## ZnScCrS4 (space group Imma)
DFT-r2SCAN results
Zn root mean square displacement (1D RMSD) at 298 K: 0.095 angstrom
Sc root mean square displacement (1D RMSD) at 298 K: 0.090 angstrom
Cr root mean square displacement (1D RMSD) at 298 K: 0.078 angstrom
S root mean square displacement (1D RMSD) at 298 K: 0.083 angstrom